DFT results

An O atom (bonded to 2 In and 2 Ga; 2.45 Å from the defect) at an O vacancy with one H 4.1 Å away (charge -1; as H on metal; the missing O was bonded to 3 In and 1 Ga; the metals nearest to the vacant site are In at 1.6 Å, In at 1.7 Å, In at 2.5 Å, In at 3.3 Å and In at 3.4 Å) in amorphous In-Ga-Zn oxide (In:Ga:Zn = 4:1:1) was studied in HSE06 on r2SCAN geometries (remark: such values missed their lab check; a learned potential made the glass; it may ionize in a larger cell; metals trap two of the electrons, and in HSE06 such forms are almost never as stable as charge +1), where its oxygen-17 quadrupolar coupling C_Q equals -2.30 MHz.
polar orthorhombic (Pca21) Hf0.5Zr0.5O2 with Y on 9.38% of the cation sites and V on 9.38% of the cation sites (stress-free, one quasi-random Hf13Zr13Y3V3O64 cell) was studied in r2SCAN+rVV10 (remark: the polar phase is strongly distorted), where its mean net Bader charge of Y equals 2.25 e, its mean net Bader charge of Hf equals 2.73 e, its mean net Bader charge of Zr equals 2.69 e, its mean net Bader charge of V equals 2.36 e and its mean net Bader charge of O equals -1.32 e.
the transition state for diffusion of N into the Si-terminated C49-TiSi2(021) surface (axes a < c < b, 1.2 N atoms/nm², between its most stable site on the surface and that up to 2.37 Å deep) was studied in rev-vdW-DF2 (remark: the real surface would probably be partly covered by its own adatoms), where its lower of the two N vibrational frequencies perpendicular to the path (host atoms fixed) equals 461 1/cm and its higher frequency of the two N modes orthogonal to the reaction coordinate in a rigid host equals 719 1/cm.
heavily nitrogen-doped ZnTe (F-43m, 1.1×10²¹ dopant atoms/cm³ on 6.25% of the tellurium sites) (non-SOC calculation, ordered array of charge-neutral dopants, undoped r2SCAN+rVV10 cell parameters) was studied in DFT (r2SCAN) (remark: the same calculation in HSE06 missed its lab check), where its calculated band-gap change ΔE_g for jellium hole doping of the pure host to the same carrier concentration equals 0.020 eV, its blue shift of the absorption edge of the undoped host at the same hole concentration in jellium equals 0.472 eV, its conductivity effective mass of the undoped host with an equal hole concentration in jellium equals 0.547 m_0 and its unscreened free-carrier plasma energy of the dopant-free host under p-type jellium doping to the same carrier concentration equals 1.67 eV.
the fifth transition state in the aqueous cleavage of the Si-O bond of SiF3-OSiH3 (a cluster model of SiO2) by H3PO4 (2 further explicit waters, etchant at 1 mol/L, associative path; at this point: Si-O breaks) was studied in ωB97M-V/SMD//B3LYP-D4, where its Si-O WBO (bond to leaving group) equals 0.06, its intrinsic atomic orbital partial charge on the central silicon atom equals 2.01 e and its intrinsic atomic orbital (IAO) charge of the departing oxygen equals -0.89 e.
Within BEEF-vdW on rescaled rev-vdW-DF2 geometries, a substitutional H atom in the top layer of W(100) (H against the vacancy wall, formation of the vacancy counted) (remark: the same calculation in rev-vdW-DF2 missed its lab check on pure metals; metastable, as the impurity lies lower away from the site) is found to have a defect formation energy of substitutional H at W site, referenced to gaseous ½ H2 and elemental solid W of 0.03 eV and a segregation energy ΔE_seg referenced to a like site 4.6 Å beneath the surface (negative values favour this site) of -3.62 eV.
Within LAK on r2SCAN geometries, In2O3:Se (Ia-3, [Se] = 9.5×10²⁰ cm⁻³, 2.08% of O sites) (neutral dopants on a regular lattice, r2SCAN cell of the dopant-free crystal, SOC off) (remark: the same calculation in HSE06 missed its lab check; other states lie between the host-like edges) is found to have a calculated doping-induced band gap change between the host-like band edges of 0.117 eV.
A N-for-O substitution paired with a H interstitial in hexagonal germanium dioxide (charge +1, spin 1/2, about C1 symmetry, nucleus: Ge with 3 O at 1.71 to 1.73 Å and 1 N at 1.91 Å, 1.91 Å from the atom with the most spin, mean of 2 alike) was studied in PBEsol on HSE06 geometries (remark: the isotropic part lacks core polarization), where its a_iso(⁷³Ge) equals 11.8 MHz and its ⁷³Ge anisotropic hf coupling A_aniso (A∥ = A_iso + 2A_aniso) equals 0.47 MHz.
Within DD-RSH-CAM, a Mg-for-Al substitution in cubic ordered Ga0.875Al0.125As in F-43m, No. 216 (alloy with an ordered atomic arrangement) (remark: this method missed its lab check) is found to have a maximum stable charge state, q_max of 0.00 e and a lowest stable net charge of -1 e.
A Ti interstitial in alpha-gallium nitride (charge +4, atom: N with 1 Ti at 1.82 Å and 3 Ga at 2.03 to 2.07 Å, 1.8 Å from the defect) was studied in PBEsol ΔSCF on r2SCAN geometries (remark: such values missed their lab check), where its N 1s XPS chemical shift relative to the defect-free host equals 1.98 eV.
A Li-for-Al substitution in cubic ordered In0.25Al0.75As in P-43m, No. 215 (alloy with an ordered atomic arrangement) was studied in DD-RSH-CAM, where its minimum Li–As interatomic distance in charge state 0 equals 2.51 Å, its off-centre displacement of the Li atom at charge 0 equals 0.01 Å, its minimum Li–As interatomic distance in charge state -1 equals 2.44 Å, its off-centre displacement of the Li atom at charge -1 equals 0.07 Å, its minimum Li–As interatomic distance in charge state -2 equals 2.47 Å and its off-centre displacement of the Li atom at charge -2 equals 0.01 Å.
Within LAK on r2SCAN geometries, an O atom (bonded to 2 Ga; 3.79 Å from the defect) at interstitial H (charge +1; as a hydroxyl; nearest metals Ga at 2.4 Å, Ga at 2.7 Å, Ga at 3.1 Å, Ga at 3.3 Å and Ga at 3.3 Å) in amorphous-phase Ga2O3 (remark: such values missed their lab check; a learned potential made the glass) is found to have an oxygen-17 quadrupolar coupling C_Q of -5.70 MHz.